DFT results

We ran PET-OMat-S (machine-learned potential) on CdLiBi [P4/nmm] and found that its lowest zone-center optical phonon frequency (negative if imaginary) is 24.92 cm^-1. When monoclinic CaMgCl2Br2 [Cm] is calculated with PET-OMat-S+D3(BJ) (machine-learned potential), the bulk modulus B is 18 GPa. We ran PET-OMat-S (machine-learned potential) on trigonal Zn2Cd3MgS6 [P3m1] (+0.75% strain applied along the [1-100] axis) and found that its volume per atom is 23.7 Å³/atom. We ran SevenNet-0+D3(BJ) (machine-learned potential) on hexagonal gallium monophosphide (+1% strain applied along the [11-20] axis) and found that its energy relative to the unstrained structure is 0.495 meV/atom and its σ_uniaxial (tensile > 0) is 0.787 GPa.